Simulation summary

Task: estimate the r2SCAN+rVV10 result for Cs2KAg2Br7 [I4/mmm].
Answer: electric field gradient Vzz at Cs -0.41 ×10²¹ V/m², electric field gradient asymmetry η at the cesium nucleus 0.00, absolute value of the nuclear quadrupole coupling constant of cesium 0.034 MHz, Cs NQR frequency ν_NQR (highest line) 0.007 MHz and electric field gradient Vzz at K -0.03 ×10²¹ V/m²

Task: estimate the r2SCAN result for Zn [C2/m].
Answer: CIELAB lightness L* 90, colour parameter a* 0.00, CIE b* -5 and chroma in the CIE L*a*b* colour space 5

Q: What does r2SCAN give for Eu3PaO6 [R-3]?
A: The N(EF) including spin-orbit coupling is 1.23 per eV per atom.

Task: estimate the r2SCAN+rVV10 result for K2Mg2SeS2 [C2/m].
Answer: effective hole mass parallel to b 0.43 m0, hole eff. mass (27° from [101]) 17 m0 and hole eff. mass (8° from [10−1]) 39 m0